We ran r²SCAN on Ba3Au2Al9 (Immm) and found that its permittivity at 633 nm (ε1) is 3.5 and its permittivity at 633 nm (ε2) is 25.
We ran r²SCAN on CuInGa5 (P4/mmm) and found that its electrons per atom (filled shells, Ga 4s) is 1.3, its band centre from the Fermi level (filled shells, Ga 4s) is -5.57 eV, its electrons per atom (filled shells, Ga 4p) is 1.9 and its band centre from the Fermi level (filled shells, Ga 4p) is -3.92 eV.